DFT results

Q: What does DFT-PBE give for TaNbO$_{5}$ (tantalum niobium oxide) (space group P2$_{1}$/m) (+1.6% (001) biaxial strain, out-of-plane dimension fixed)?
A: The computed energy band gap is 2.30 eV.

Task: estimate the DFT-PBEsol result for ordered Sc$_{0.5}$Al$_{0.5}$N (space group R$\bar{3}$m).
Answer: mean atomic volume 9.8 A^3/atom

Q: What does SevenNet-l3i5 (machine-learned potential) give for TiMoN$_{2}$ (titanium molybdenum nitride) (space group P6$_{3}$/mmc) (P = 4 GPa)?
A: The mean atomic volume is 9.9 A^3/atom.

Task: estimate the GFN1-xTB (tight binding) result for ordered GaP$_{0.625}$As$_{0.375}$ (space group Pm) (+1.5% (100) biaxial strain, out-of-plane dimension fixed).
Answer: energy relative to the unstrained structure 4.865 meV atom⁻¹ and ⟨σ$_{∥}$⟩ (tension positive) 2.178 GPa

Q: What does DFT-PBEsol give for RuCoNiGe$_{6}$ (ruthenium cobalt nickel germanide) (space group P3m1)?
A: The calculated density is 7.814 g cm⁻³, the mean nearest-neighbour distance is 2.434 angstrom, the unit cell dimension a is 4.015 angstrom, the length of lattice vector c is 9.963 angstrom and the Ge-site bond distance averaged over the first neighbor shell is 2.654 angstrom.

Task: estimate the optB88-vdW result for GeSn3C4 (space group R3m).
Answer: average DOS within approximately ±0.2 eV of the Fermi level 0.180 states/eV per atom

Q: What does DFT-PBE give for MgZn$_{2}$Se$_{3}$ (magnesium zinc selenide) (space group Pmm2) (remark: without LO-TO splitting)?
A: The ω$_{max}$(Γ) is 296 cm⁻¹.

Task: estimate the DFT-PBEsol result for GeSi$_{6}$ (space group R3m) (+2% (0001) biaxial strain).
Answer: direction-averaged hole mass m$_{h}$ (harmonic mean) 0.210 m_e, energy relative to the unstrained structure 10.66 meV atom⁻¹ and ⟨σ$_{∥}$⟩ (tension positive) 4.011 GPa

Q: What does DFT-PBE give for Ir2PdNiSi4 (space group Pm)?
A: The unit cell dimension a is 5.372 angstrom, the unit cell dimension b is 3.498 angstrom, the length of lattice vector c is 6.069 angstrom, the calculated density is 9.639 g cm⁻³, the mean nearest-neighbour distance is 2.392 angstrom and the β (conventional cell) is 90.43 °.

Q: What does PBE+U give for CdCrNiO$_{4}$ (cadmium chromium nickel oxide) (space group Cmcm)?
A: The mean atomic volume is 13.0 A^3/atom.

Task: estimate the DFT (r2SCAN) result for Sn$_{3}$SSe$_{2}$ (space group Immm).
Answer: calculated density 5.734 g cm⁻³, mean nearest-neighbour distance 2.950 angstrom, unit cell dimension a 4.208 angstrom, unit cell dimension b 5.959 angstrom, length of lattice vector c 12.62 angstrom and avg. NN distance at the Sn site (6 neighbors) 2.977 angstrom

Q: What does hybrid DFT (HSE06) give for Na$_{2}$LiNi$_{3}$O$_{6}$ (sodium lithium nickel oxide) (space group P$\bar{1}$) (-4.5% (010) biaxial strain, out-of-plane dimension fixed)?
A: The highest spin moment of any atom is 0.840 μB.